First-principles data

Formula	System	Theory	Remark	Vertical offset Δz from the highest non-H atom of the pre-adsorption surface [angstrom]
amorphous Al2O3 surface at a coverage of 7.2 F atoms per nm²	Cl atom (bonded to Ti; Cl-Ti 2.25 Å) of intact adsorbed TiCl4, surface coverage 0.90 nm⁻²	r2SCAN+rVV10	one small patch, and a learned potential made the glass; the surface is metastable, as it has a lower form; partly dissociated, with a bond stretched by over 18%; a bond of the surface opens	0.7